When Si: silicon with 3 Si added, in charge state +2, structure 70ca5a is calculated with PBEsol, the energy from the start is -0.52 eV.
We ran PBEsol on HfO2: monoclinic HfO2 with 1 Al and 1 N added, and 1 Hf and 2 O removed, in charge state −2, structure 8310ba and found that its energy from the start is -0.09 eV.